HSEsol gives B-site Co (Co_B) in Al3BN4 (P-43m, cubic) (1 of 4 replaced) a calculated E_gap (HOMO-LUMO) of 1.235 eV and a largest local spin magnetic moment μ_spin of 2.870 μB. SCAN predicts that the (11-20) surface plane of ordered Sc0.5Ga0.5N (P3m1, trigonal) (thickness t = 10.2 Å) has an electron affinity (EA) of 2.4 eV. PET-OMAD-S (machine-learned potential) predicts that the (100) surface plane of BiCuOSe (P4/nmm, tetragonal) (thickness t = 7.9 Å) has a surface energy σ of 0.5 J/m^2. r²SCAN predicts that chalcopyrite AgInS2 has an a-axis lattice constant of 5.892 Å, a lattice parameter c of 11.33 Å, a density ρ of 4.843 g/cm3, a mean nearest-neighbor separation of 2.500 Å and a closest atom–atom distance of 2.480 Å. As measured, it has a = 5.828, c = 11.19 Å (chalcopyrite, L.T., 298 K) and a density of 5 g/cm³ (chalcopyrite, low-temperature form). r²SCAN gives Al substituting for Ge in GeSi3C3Sn (P3m1) (1 in 4) a substitution energy E_sub of 0.1 eV. LAK gives Sr-site Ba (Ba_Sr) in Cu2O2Sr (Fddd, orthorhombic) (1 of 6 replaced) (remark: doubtful: it includes the strain energy of another functional's geometry) a substitution energy E_sub of 0.2 eV. PBE predicts that the (110) surface plane of GaLi4Ni5 (P4/m, tetragonal) (thickness t = 8.8 Å) (remark: doubtful) has a DOS within ~0.2 eV of EF of 0.758 states/eV per atom. PET-OMAD-S (machine-learned potential) gives K2HCl (R-3m) (remark: without LO-TO splitting) an ω_max(Γ) of 568 cm^-1.